Calculated properties

| Compound | Symmetry | Case | Functional | Remark | Total magnetic moment per cell [μ_B] | Highest spin moment of any atom [μ_B] |
|---|---|---|---|---|---|---|
| monoclinic Cd2Mn3Te5 | No. 8 | Sb_Te center (site 4 of 5), sublattice concentration 1/15 | DFT (PBE) | not the ground state | 44 | 4.793 |